| Formula | Space group | System | Theory | Result |
|---|---|---|---|---|
| BeAgAuSiS4 | I-4 | - | DFT (r2SCAN) | V/N 18.9 Å³ per atom |
| Pt5Ag | No. 123 | - | TPSS | calculated energy gap 0.00 eV |
| wurtzite BP | - | under uniaxial strain of +1.6% in the [0001] direction | DFT (LDA) | E(ε) − E(0) 3.814 meV/atom; longitudinal stress in uniaxial tension (+) or compression (−) 7.331 GPa |
| Na3AuO | No. 221 | - | DFT (LDA) | Voigt–Reuss–Hill shear modulus 24.56 GPa; Young's modulus (Voigt–Reuss–Hill average) 61.52 GPa; elastic stiffness c11 83.49 GPa; elastic stiffness c12 20.32 GPa; elastic stiffness c44 20.75 GPa |